First-principles data

- Ag2NaPS4 (space group No. 121): SevenNet-l3i5 (machine-learned potential) atomic volume 23.0 A^3/atom
- Al2AsP (space group No. 31): r²SCAN (remark: doubtful) hole effective mass (harmonic mean over directions) 0.456 m0
- Li2TaNbO6 (space group R-3), +1% uniaxial strain along [1-100]: PW91 atomic volume 11.0 A^3/atom
- InS (space group No. 12), (010) in-plane biaxial strain of +1%: LDA E_strain 1.476 meV per atom, mean in-plane normal stress in the tension-positive convention 1.053 GPa